Computed values

formula  case  theory  remark  segregation energy relative to the equivalent site in bulk RuAl (negative if bound), most stable site [eV]
substitutional Cu on Ru sites at the Σ3 (112)[1-10] STGB in CsCl-structured RuAl  boundary loaded with 1.15 solute atoms per nm²  RPBE  not checked against measurements  -0.13